DFT results

orthorhombic ScAgSe2 (P212121, No. 19)
functional: MACE-MPA-0+D3(BJ) (machine-learned potential)
volume: 21 Å³ per atom

monoclinic Fe5Pd (P2/m, No. 10)
functional: PBEsol
volume: 12 Å³ per atom

rhombohedral YZr2Ni9 (R-3m, No. 166)
functional: N12
volume: 13 Å³ per atom

VTaC2 (C2/m)
functional: PBEsol
volume: 10 Å³ per atom

orthorhombic SnGe5 (Cmc21, No. 36)
functional: r²SCAN
volume: 25 Å³ per atom

tetragonal TaMnPt6 (P4/mmm, No. 123)
functional: PBEsol
volume: 15 Å³ per atom

monoclinic ordered CoSi0.25Ge0.75 (Cm, No. 8)
functional: PET-OMat-S (machine-learned potential)
volume: 13 Å³ per atom

monoclinic HfNbS2Te2 (Cm, No. 8)
functional: r2SCAN+D3(BJ)
volume: 25 Å³ per atom

monoclinic Fe2Pd6Ag (C2/m, No. 12)
functional: r²SCAN
volume: 15 Å³ per atom

Y8FeGa2 (C2/m)
functional: PBEsol
volume: 25 Å³ per atom

hexagonal Ir2B3 (P63/mmc, No. 194)
functional: PBEsol
volume: 10 Å³ per atom

TaNb3Cr8 (P-4m2)
functional: PET-OMat-S (machine-learned potential)
volume: 14 Å³ per atom